Computed values

| Crystal | System | Theory | Remark | Result |
|---|---|---|---|---|
| HF2⁻-induced splitting of the Si–Si linkage in SiH2(OH)-SiH3 (a molecular model of silicon) in water with NH4⁺ present | with 3 extra water molecules treated explicitly, 1 mol L⁻¹ preassembled etchant, via an associative pathway | LC-ωPBE-D3(BJ)/SMD//B3LYP-D4 | this method missed its lab check; no saddle was found, so a constrained structure stands in for it | Gibbs free energy of the first transition state (Si-F bond formation and 2 H transfers) relative to the separated reactants at 25 °C 70.0 kJ mol⁻¹ |
| the aqueous cleavage of the Si-Si bond of SiF3-SiH(SiH3)2 (a cluster model of silicon) by F⁻ | 3 further explicit waters, etchant at 1 mol/L, associative path | LC-ωPBE-D3(BJ)/SMD//B3LYP-D4 | this method missed its lab check; no saddle was found, so a constrained structure stands in for it | activation free energy from the separated reactants to the first transition state (Si–F bond formation) at 25 °C 33.4 kJ mol⁻¹ |